Computed values

* BC8 Sn: DFT-r2SCAN crystallographic density Dx 6.120 g cm⁻³, average nearest-neighbour interatomic distance 2.836 Å, lattice parameter along the a axis 8.018 Å, shortest Sn–X distance (X any atom) 2.836 Å; vs experiment: Sn (A5, I41/amd): density 7.3 g/cm³ (298 K)